Sr3Pd2Al9 (Immm) by LDA → density of states within about 0.4 eV of the Fermi level 0.420 states/eV per atom
In2Al3P5(11-20) (No. 160), 4.0 Å thick film by PBEsol+D3(BJ) → theoretical band gap 2.03 eV
Mo4Rh5Zn(110) (No. 123), 3.9 Å thick film by r2SCAN → surface energy 2.64 J/m²
PtPd3Ni4Si8 (No. 6), Al on the Ni site (10-fold site), on 1 of 8 sublattice sites by PBEsol → density of states within about 0.4 eV of the Fermi level 0.303 states/eV per atom
PbTe (P63/mmc), (11-20) surface, 13.5 Å film by PET-OMat-S (machine-learned potential) → surface energy 0.23 J/m²
BaPdSn(110) (No. 198), 10.0 Å thick film by AM05 (remark: doubtful: it includes the strain energy of another functional's geometry) → surface energy 0.76 J/m²
NiAgCu5(100) (No. 107), 5.3 Å thick film by r2SCAN → density of states within about 0.2 eV of the Fermi level 0.537 states/eV per atom
BaSr8Ca4 (No. 87) by r2SCAN → volume 53.0 Å³ per atom
Zr2VTe4 (C2/m), (110) surface, 11.2 Å film by PET-OMat-S (machine-learned potential) → surface energy 0.62 J/m²
SnPbTi2O6 (No. 107) by WC → hole mass (harmonic mean over directions) 0.677 m_e
CrRh5 (No. 65) by PBEsol → theoretical band gap 0.00 eV
Cs2InBr3Cl2 (Cm) by PBEsol → mean electronic relative permittivity 2.919, long-wavelength refractive index (mean over directions) 1.708
Ga3AlN2As2 (No. 6), neutral antisite Al on the As sublattice (next to 1 Al and 3 Ga), 32-atom host supercell, chemical potentials taken from the elemental phases by r²SCAN+SOC (remark: doubtful: it includes the strain energy of another functional's geometry) → formation energy 1.89 eV
LiMnF4 (P21/c), (010) surface, 11.6 Å film by PBEsol → electron affinity 5.64 eV
InSbS2Se (P21/m), sheet, 1 layer by rVV10 → electron affinity 4.46 eV
CdZn5S3Se3 (No. 146), neutral Zn vacancy defect (site 2 of 3), 24-atom supercell by PBEsol (remark: doubtful) → net spin moment of the cell 0.296 μB, largest spin moment on one atom 0.061 μB
Fe3Al2Si3 (No. 2), Mo on the Al site (13-fold site), on 1 of 8 sublattice sites by r2SCAN (remark: doubtful) → lattice constant a 4.624 Å, lattice constant b 6.261 Å, lattice constant c 7.378 Å, change in volume per atom 1.390 %
Ti2VGe2 (P4/mbm) by LDA → density of states within about 0.4 eV of the Fermi level 0.695 states/eV per atom
K2HgCl4(010) (No. 12), 8.3 Å thick film by r2SCAN → ionization energy 6.59 eV
AlGaNb2O8 (No. 2) by r2SCAN → density 5.496 g/cm³, mean distance to the nearest neighbour 1.904 Å, lattice constant a 4.576 Å, lattice constant b 5.517 Å, lattice constant c 9.829 Å, mean distance from Al to its 6 nearest neighbours 1.924 Å
SnGe5 (No. 20), N on the Ge site (site 2 of 4), on 1 of 20 sublattice sites by PET-OMat-S (machine-learned potential) → substitution energy 1.90 eV
SrMg4Ga2(100) (No. 65), 4.5 Å thick film by HSE06 (remark: doubtful) → density of states within about 0.2 eV of the Fermi level 0.464 states/eV per atom
Mn6FeGaN2 (No. 225) by HISS → largest spin moment on one atom 3.628 μB
Sr6Co2C6P5N (Pm) by HSE06 → theoretical band gap 0.76 eV